Calculated properties

| Crystal | Symmetry | Case | Theory | Remark | Principal ¹⁴N hyperfine value (smallest in size) [MHz] | Principal ¹⁴N hyperfine value (middle in size) [MHz] | Principal ¹⁴N hyperfine value (largest in size) [MHz] | Core-polarization part of the isotropic ¹⁴N hyperfine coupling [MHz] |
|---|---|---|---|---|---|---|---|---|
| hexagonal gallium(III) nitride | - | F-for-N substitution neighboring a Mg-for-Ga substitution (F_N–Mg_Ga), charge 0, spin 1/2, about C1 symmetry, nucleus: N with 4 Ga at 1.93 to 1.95 Å, 1.95 Å from the atom with the most spin | HSE | this charge is never the stable one | 30.2 | 30.5 | 40.9 | -2.96 |
| wurtzite aluminium nitride | P6_3mc | Be-for-Al substitution neighboring a Ca-for-Al substitution (Be_Al–Ca_Al), charge -1, spin 1/2, about C1 symmetry, nucleus: N with 1 Be at 1.79 Å, 2 Al at 1.90 to 1.92 Å and 1 Ca at 2.21 Å, with the most spin | HSE | - | -7.59 | -7.67 | 99.5 | -35.5 |
| hexagonal boron nitride | - | Mg-for-B substitution neighboring an O-for-N substitution (Mg_B–O_N), at the measured lattice, charge +1, spin 1/2, about Cs symmetry, nucleus: N with 3 B at 1.44 to 1.45 Å, 2.43 Å from the atom with the most spin, mean of 2 alike, the lower in isotropic coupling's size of 2 such | HSE | - | 3.19 | 3.35 | 8.48 | -1.61 |
| beta-trisilicon tetranitride | - | Ag interstitial defect (Ag_i), charge -2, spin 1/2, about Cs symmetry, nucleus: N with 4 Si at 1.75 to 1.93 Å, 1.92 Å from the atom with the most spin | HSE | this charge is never the stable one | 2.71 | 2.71 | 15.9 | -4.17 |